Calculated properties

According to r2SCAN, CoAgCu4 [No. 99] has a density of states within about 0.4 eV of the Fermi energy of 0.452 states/eV per atom, a near-EF spin polarization of -35.99 % and a maximum spin magnetic moment on a single atom of 1.911 Bohr magnetons. At the LDA level, a neutral Zr monovacancy (VZr) (site 3 of 3) in Zr3SeTe5 [No. 156] (36-atom host supercell) shows a density of states within about 0.4 eV of the Fermi energy of 0.439 states/eV per atom.